First-principles data

With HSE06 hybrid DFT, we obtain for the (110) facet of tungsten dioxide (WO₂) [Fm3̄m] (d_slab = 8.6 Å) (remark: doubtful: it includes the strain energy of another functional's geometry) an E_surf of 0.82 J/m².
Calculations on the Zn₃S₂Se (101̄0) surface [P31m] (d_slab = 5.8 Å) with r2SCAN+SOC (remark: doubtful: it includes the strain energy of another functional's geometry) yield an E_surf of 0.47 J/m².
With r2SCAN meta-GGA, we obtain for neutral In(Pd) in HfPd₄In₃ [I4/mmm] (32-atom simulation cell, with respect to the elemental phases) a formation enthalpy of 2.32 eV.
With DFT (PBEsol), we obtain for RuCoSi₂ [P2₁] an atomic volume of 11.9 A^3/atom.
Calculations on the Ag₂B₂SSe₃ (100) surface [C2] (d_slab = 9.0 Å) with DFT (PBEsol) yield a conduction band minimum below the vacuum level of 4.11 eV.
With DFT-LDA, we obtain for HfPtSe₂Te₂ [Cm] (remark: doubtful: it includes the strain energy of another functional's geometry) a formation energy of -0.69 eV atom⁻¹.
With rMGGAC, we obtain for the (11-20) surface of FrCrSe2 [R3m] (3.9 Å film) a magnetization M of 0.75 μB/atom.
With HSE06 hybrid DFT, we obtain for the (11-20) surface of Sc4C2SSe [P-6m2] (5.2 Å film) (remark: doubtful: it includes the strain energy of another functional's geometry) an E_surf of 1.77 J/m².